First-principles data

Ir/Pt(100), single adatom at a close-packed step by transition-state theory on RPBE with r2SCAN+rVV10's prefactor (remark: the same calculation in r2SCAN+rVV10 missed its lab check on barriers; the adatom is metastable, as it's lower once it enters or rearranges the surface; functionals disagree on its spin) → k_edge per path for hopping along the step foot (T = 25 °C) 0.0049 s⁻¹, k_edge per path for hopping along the step foot (T = 100 °C) 4.8 s⁻¹, k_edge per path for hopping along the step foot (T = 250 °C) 12000 s⁻¹, k_edge per path for hopping along the step foot (T = 400 °C) 940000 s⁻¹
isolated Ti adatom at the A step of stepped Cu(111) (square microfacet) by transition-state theory on PBEsol with r2SCAN+rVV10's prefactor (remark: the same calculation in r2SCAN+rVV10 missed its lab check on barriers; the adatom is metastable, as it's lower once it enters or rearranges the surface) → k_edge per path for hopping along the step foot (T = 25 °C) 1.4e+08 s⁻¹, k_edge per path for hopping along the step foot (T = 100 °C) 8.9e+08 s⁻¹, k_edge per path for hopping along the step foot (T = 250 °C) 7.4e+09 s⁻¹, k_edge per path for hopping along the step foot (T = 400 °C) 2.4e+10 s⁻¹
isolated Zr adatom at the A step of stepped Hf(0001) (square microfacet) by transition-state theory on PBEsol (remark: the same calculation in r2SCAN+rVV10 missed its lab check on barriers) → k_edge per path for hopping along the step foot (T = 25 °C) 140 s⁻¹, k_edge per path for hopping along the step foot (T = 100 °C) 17000 s⁻¹, k_edge per path for hopping along the step foot (T = 250 °C) 4e+06 s⁻¹, k_edge per path for hopping along the step foot (T = 400 °C) 8.3e+07 s⁻¹
isolated Pt adatom at the A step of stepped Rh(111) (square microfacet) by transition-state theory on r2SCAN+rVV10 with PBEsol's prefactor (remark: this method missed its lab check on barriers; the slab's magnetism may be an artefact) → k_edge per path for hopping along the step foot (T = 25 °C) 18 s⁻¹, k_edge per path for hopping along the step foot (T = 100 °C) 3300 s⁻¹, k_edge per path for hopping along the step foot (T = 250 °C) 1.3e+06 s⁻¹, k_edge per path for hopping along the step foot (T = 400 °C) 3.4e+07 s⁻¹
Ag/Ni(100), single adatom at a close-packed step by transition-state theory on r2SCAN+rVV10 with RPBE's prefactor (remark: this method missed its lab check on barriers) → k_edge per path for hopping along the step foot (T = 25 °C) 1.4e+08 s⁻¹, k_edge per path for hopping along the step foot (T = 100 °C) 9.7e+08 s⁻¹, k_edge per path for hopping along the step foot (T = 250 °C) 8.6e+09 s⁻¹, k_edge per path for hopping along the step foot (T = 400 °C) 2.9e+10 s⁻¹
isolated magnesium adatom at an A step on Mg(0001) by transition-state theory on RPBE with r2SCAN+rVV10's prefactor (remark: the same calculation in r2SCAN+rVV10 missed its lab check on barriers) → k_edge per path for hopping along the step foot (T = 25 °C) 7.1e+08 s⁻¹, k_edge per path for hopping along the step foot (T = 100 °C) 4e+09 s⁻¹, k_edge per path for hopping along the step foot (T = 250 °C) 2.8e+10 s⁻¹, k_edge per path for hopping along the step foot (T = 400 °C) 8.3e+10 s⁻¹
isolated Cr adatom at the A step of stepped Co(0001) (square microfacet) by transition-state theory on r2SCAN+rVV10 with RPBE's prefactor (remark: this method missed its lab check on barriers; functionals disagree on its spin) → k_edge per path for hopping along the step foot (T = 25 °C) 1.3e+09 s⁻¹, k_edge per path for hopping along the step foot (T = 100 °C) 6.4e+09 s⁻¹, k_edge per path for hopping along the step foot (T = 250 °C) 3.9e+10 s⁻¹, k_edge per path for hopping along the step foot (T = 400 °C) 1e+11 s⁻¹
Fe/W(110), single adatom at a close-packed step by transition-state theory on PBEsol with r2SCAN+rVV10's prefactor (remark: the same calculation in r2SCAN+rVV10 missed its lab check on barriers) → k_edge per path for hopping along the step foot (T = 25 °C) 880 s⁻¹, k_edge per path for hopping along the step foot (T = 100 °C) 74000 s⁻¹, k_edge per path for hopping along the step foot (T = 250 °C) 1.1e+07 s⁻¹, k_edge per path for hopping along the step foot (T = 400 °C) 1.9e+08 s⁻¹
a single Mg adatom at an A step (with a square microfacet) of Au(111) by transition-state theory on r2SCAN+rVV10 (remark: this method missed its lab check on barriers; the adatom is metastable, as it's lower once it enters or rearranges the surface) → k_edge per path for hopping along the step foot (T = 25 °C) 390000 s⁻¹, k_edge per path for hopping along the step foot (T = 100 °C) 1.1e+07 s⁻¹, k_edge per path for hopping along the step foot (T = 250 °C) 4.7e+08 s⁻¹, k_edge per path for hopping along the step foot (T = 400 °C) 3.8e+09 s⁻¹
a single Ag adatom at a B step (with a triangular microfacet) of Zr(0001) by transition-state theory on r2SCAN+rVV10 with PBEsol's prefactor (remark: this method missed its lab check on barriers; the slab's magnetism may be an artefact) → k_edge per path for hopping along the step foot (T = 25 °C) 5.1e+06 s⁻¹, k_edge per path for hopping along the step foot (T = 100 °C) 6.1e+07 s⁻¹, k_edge per path for hopping along the step foot (T = 250 °C) 1e+09 s⁻¹, k_edge per path for hopping along the step foot (T = 400 °C) 5e+09 s⁻¹
a single Ir adatom at a close-packed step of Ag(100) by transition-state theory on RPBE with r2SCAN+rVV10's prefactor (remark: the same calculation in r2SCAN+rVV10 missed its lab check on barriers; the adatom is metastable, as it's lower once it enters or rearranges the surface) → k_edge per path for hopping along the step foot (T = 25 °C) 120 s⁻¹, k_edge per path for hopping along the step foot (T = 100 °C) 15000 s⁻¹, k_edge per path for hopping along the step foot (T = 250 °C) 3.6e+06 s⁻¹, k_edge per path for hopping along the step foot (T = 400 °C) 7.6e+07 s⁻¹
one Co adatom at the triangular-microfaceted B step of the Ir(111) surface by transition-state theory on r2SCAN+rVV10 (remark: this method missed its lab check on barriers) → k_edge per path for hopping along the step foot (T = 25 °C) 620 s⁻¹, k_edge per path for hopping along the step foot (T = 100 °C) 53000 s⁻¹, k_edge per path for hopping along the step foot (T = 250 °C) 8.3e+06 s⁻¹, k_edge per path for hopping along the step foot (T = 400 °C) 1.4e+08 s⁻¹